Calculated properties

Compound  Symmetry  Functional  V/N [Å³/atom]
Pt2PdCoSi4  Pm  PET-OMat-S (machine-learned potential)  14.3